alpha-cristobalite SiO$_{2}$ (101) surface carrying 4.9 × 10¹⁴ single silanols/cm², band of the antisymmetric C-H stretch of CH2 bonded to two C (mixed with the antisymmetric C-H stretch of CH2 bonded to C and Si; one mode per cell) at the reacting site after the step O-H* + Si(nPr)Cl3 → O-Si(nPr)Cl2* + HCl, cell area 1.6 nm² / r2SCAN+rVV10 (remark: not checked against measurements; the product may have lower forms) / infrared intensity I$_{⊥}$ (per cell, field perpendicular to the surface plane) 1.5 km/mol
Si(110) covered with hydrogen except at the reacting site, band of the scissor of SiH2 bonded to Cl and Si (one mode per cell) at the reacting site before the step SiH2Cl* → SiH* + HCl(g) (at two bonded surface atoms (Si-SiH2Cl and Si-H)), cell area 1.3 nm² / rev-vdW-DF2 (remark: not checked against measurements) / infrared intensity I$_{⊥}$ (per cell, field perpendicular to the surface plane) 4.0 km/mol